{"compound": "ordered YSc0.5Ga0.5N2", "space_group": "C2/m", "method": "GGA-PBEsol", "electron band mass [m0]": 0.27}
{"compound": "V3PdCu", "space_group": "I4mm", "system": "(001) biaxial strain, ε = +1.5%", "method": "PET-OMat-S (machine-learned potential)", "cell volume per atom [A^3/atom]": 14}